Calculated properties

Formula	Symmetry	Method	Result
Ti6Al2O	P-3m1	DFT (r2SCAN)	magnitude of the Al quadrupole coupling constant 1.20 MHz; highest pure quadrupole resonance frequency of aluminum 0.361 MHz; Vzz at the O nucleus -0.84 ×10²¹ V/m²; O-site field-gradient asymmetry parameter 0.00; magnitude of the O quadrupole coupling constant 0.522 MHz; highest pure quadrupole resonance frequency of oxygen 0.157 MHz
Ba2Ir3O8	C2/m	hybrid DFT (HSE06)	calculated direct gap Eg^dir 1.39 eV